compound, space group, system, method, remark, result, experiment
NOY2, C2/m, -, BLYP, -, mean atomic volume 14.9 Å³ per atom, -
La2MnSn, R3m, -, r2SCAN meta-GGA, not the ground state; without LO-TO splitting, highest-frequency Γ mode without LO–TO splitting 194 1/cm, -
In2Ga2S5Se, C2, -3% uniaxial strain along [100], MACE-MPA-0 (machine-learned potential), -, mean atomic volume 21.2 Å³ per atom, -
MgGa2SeS2Te, P1, -, DFT (PBEsol), -, "hole effective mass m_h* harmonically averaged over directions 0.376 m_0; G_Hill 19.12 GPa; E_Hill 48.94 GPa; largest normal-mode wavenumber at the simulation cell's Brillouin-zone center 335.6 1/cm; energy of mixing ΔE_mix (reference states: MgGa2Se3Te and MgGa2S3Te, both in space group P1) 0.725 meV atom⁻¹; Voigt-Reuss-Hill Poisson ratio ν_VRH 0.280", -
Zr3S2SeTe3, R3, -, rVV10, -, lowest Γ-point phonon frequency excluding acoustic modes (imaginary reported as negative) 69.10 1/cm, -
Sc2Si, Cmcm, -, optB88-vdW, -, DOS within ~0.2 eV of E_F 0.640 states/eV per atom, -
NbV3W2, P3m1, -, RPA@r²SCAN, -, "energy of mixing ΔE_mix (reference states: V2W and Nb2W, both in space group P-3m1) 17.57 meV atom⁻¹", -
RuW, R3, on the lattice of WMo, HSE06 hybrid DFT, -, DOS within ~0.2 eV of E_F 0.631 states/eV per atom, -
AuGaLa, Imm2, -, HSE06 hybrid DFT, -, theoretical E_gap 0.00 eV, -
AgHgMg2Zn2, C2/m, +0.75% biaxial strain in the (001) plane, DFT (PBEsol), -, distance from Mg to its farthest first-shell neighbor 3.316 Å; strain along the (001) plane normal -0.497 %, -
AgAu2Zn, P4/mmm, at 3 GPa, BLYP, -, mean atomic volume 17.7 Å³ per atom, -
Ba2Ag5BiSe6, C2/m, -, BEEF-vdW, -, CBM effective mass 0.47 m_0, -
SrHfO3, C2/m, -, r2SCAN meta-GGA, -, theoretical E_gap 4.29 eV, "SrHfO3 (cubic perovskite, Pm-3m): band gap 6.1 eV"
ordered Zn0.5Cd0.5O, I-42d, at 12 GPa, MS-PBEl, doubtful: the gap is so narrow that the bands may be crossed or inverted, theoretical minimum direct band gap 0.088 eV, -
ordered SrHf0.5Zr0.5P2, P2/m, -, HSE06 hybrid DFT, -, formation energy -1.36 eV per atom, -
F6InZn, R-3, +5.4% shear strain between [0001] and [1-100], r²SCAN+D3(BJ), -, DOS within ~0.2 eV of E_F 0.934 states/eV per atom; E_strain 4.851 meV atom⁻¹; shear component of the stress tensor 2.188 GPa, -
CGeSi2, P63mc, -2.25% biaxial strain in the (0001) plane, DFT (PBEsol), -, mean atomic volume 14.7 Å³ per atom, -
Ga2H6Ra, R3m, -, rVV10, -, lowest Γ-point phonon frequency excluding acoustic modes (imaginary reported as negative) -286.0 1/cm, -
In6N3OS2, C2/m, -, r2SCAN meta-GGA, without LO-TO splitting, highest-frequency Γ mode without LO–TO splitting 360 1/cm, -
Fe2Mn, Cmcm, +1.2% biaxial strain in the (100) plane, r2SCAN meta-GGA, -, DOS within ~0.2 eV of E_F 1.171 states/eV per atom; E_strain 5.734 meV atom⁻¹; half-trace of the in-plane stress tensor (compression negative) 7.311 GPa, -
ZrRhPdAl, I-4m2, -, MS1, doubtful: it includes the strain energy of another functional's geometry, formation energy -0.95 eV per atom, -
ordered Rb0.5K0.5ZnF3, Fm-3m, -, PET-MAD-S 1.6 (machine-learned potential), -, "speed of sound (shear waves, polycrystal) 2.957 km s⁻¹; Debye characteristic temperature from elastic data 412.3 K", -
AgIrTi2, P4/mmm, on the lattice of Sc2IrAg, r²SCAN+D3(BJ)+SOC, -, theoretical E_gap 0.00 eV, -
AlNi3Zn3, R-3m, -, r²SCAN+rVV10, -, formation energy -0.27 eV per atom, -